Computed values

Calculations on Pt3ZnGa2 [P4/mmm] with PET-OMat-S (machine-learned potential) (remark: without LO-TO splitting) yield a highest-frequency Γ mode without LO–TO splitting of 189 cm^-1. With DFT-PBEsol, we obtain for MgCd2Hg2S5 [R3m] (remark: without LO-TO splitting) a highest-frequency Γ mode without LO–TO splitting of 354 cm^-1. With PET-OMat-S+D3(BJ) (machine-learned potential), we obtain for Li2HgGeS2Se2 [C2] (remark: without LO-TO splitting) a highest-frequency Γ mode without LO–TO splitting of 422 cm^-1. With SevenNet-l3i5 (machine-learned potential), we obtain for NiZnSn2O6 [R3] (remark: without LO-TO splitting) a highest-frequency Γ mode without LO–TO splitting of 577 cm^-1. With DFT-r2SCAN, we obtain for MgTaPt2 [P4/mmm] (remark: without LO-TO splitting) a highest-frequency Γ mode without LO–TO splitting of 293 cm^-1. Calculations on ScCuOTe [P4/nmm] with PET-OMat-S (machine-learned potential) (remark: without LO-TO splitting) yield a highest-frequency Γ mode without LO–TO splitting of 501 cm^-1. Calculations on tialite (Al2TiO5) with DFT-PBEsol (remark: without LO-TO splitting) yield a highest-frequency Γ mode without LO–TO splitting of 871 cm^-1. Calculations on HfSnSe2Te2 [P-3m1] with optB88-vdW (remark: without LO-TO splitting) yield a highest-frequency Γ mode without LO–TO splitting of 198 cm^-1. With DFT-HSE06, we obtain for CoPt2Cu [Pmmm] (remark: without LO-TO splitting) a highest-frequency Γ mode without LO–TO splitting of 222 cm^-1. Calculations on chalcopyrite CdGeP2 [I-42d] (-1.5% axial strain in the [001] direction) with DFT-r2SCAN (remark: without LO-TO splitting) yield a highest-frequency Γ mode without LO–TO splitting of 386 cm^-1. With PET-OMAD-S (machine-learned potential), we obtain for CaCrO4 [I41/amd] (at 2.5 GPa) (remark: without LO-TO splitting) a highest-frequency Γ mode without LO–TO splitting of 939 cm^-1. With PET-OMat-S (machine-learned potential), we obtain for In2Al3P4Sb [R3m] (+2% equibiaxial strain in (11-20)) (remark: without LO-TO splitting) a highest-frequency Γ mode without LO–TO splitting of 408 cm^-1. Calculations on CaPdSiN [P4/nmm] with DFT-PBEsol (remark: without LO-TO splitting) yield a highest-frequency Γ mode without LO–TO splitting of 979 cm^-1. Calculations on DyPtSi3 [I4mm] with MACE-MPA-0 (machine-learned potential) (remark: without LO-TO splitting) yield a highest-frequency Γ mode without LO–TO splitting of 379 cm^-1. Calculations on TiCo4Ga [F-43m] with SevenNet-0 (machine-learned potential) (remark: without LO-TO splitting) yield a highest-frequency Γ mode without LO–TO splitting of 395 cm^-1. Calculations on Li3TaSe3S [Cm] with PET-OMAD-S (machine-learned potential) (remark: without LO-TO splitting) yield a highest-frequency Γ mode without LO–TO splitting of 404 cm^-1. With DFT-r2SCAN, we obtain for Ti2NiAu [P4mm] (-2.4% equibiaxial strain in (100)) (remark: without LO-TO splitting) a highest-frequency Γ mode without LO–TO splitting of 308 cm^-1. With MEAM (force field), we obtain for PdCu4 [I4/m] (+0.75% axial strain in the [001] direction) (remark: without LO-TO splitting) a highest-frequency Γ mode without LO–TO splitting of 210 cm^-1. With HSE03, we obtain for BaNa2Y [P4/mmm] (remark: doubtful: it relaxed to a cell whose proportions differ from the given one's by over 8%; without LO-TO splitting) a highest-frequency Γ mode without LO–TO splitting of 150 cm^-1. Calculations on NbRuSi [P-6m2] with DFT-PBEsol (remark: without LO-TO splitting) yield a highest-frequency Γ mode without LO–TO splitting of 372 cm^-1. With PET-OMAD-S (machine-learned potential), we obtain for PbZnSe2 [I-42d] (remark: doubtful: it relaxed to a cell whose proportions differ from the given one's by over 8%; without LO-TO splitting) a highest-frequency Γ mode without LO–TO splitting of 224 cm^-1. With MACE-MPA-0 (machine-learned potential), we obtain for YSi2TaSe8 [I-4m2] (remark: without LO-TO splitting) a highest-frequency Γ mode without LO–TO splitting of 401 cm^-1. Calculations on Zr3SiSe [Cmcm] with MACE-MPA-0 (machine-learned potential) (remark: without LO-TO splitting) yield a highest-frequency Γ mode without LO–TO splitting of 327 cm^-1. Calculations on MgCdZn2S4 [I-42m] (-0.75% axial strain in the [110] direction) with DFT-r2SCAN (remark: without LO-TO splitting) yield a highest-frequency Γ mode without LO–TO splitting of 374 cm^-1.